Computed values

* La2Ir3InGa4 [P-4m2, #115]: r2SCAN atomic volume 19.8 Å³ per atom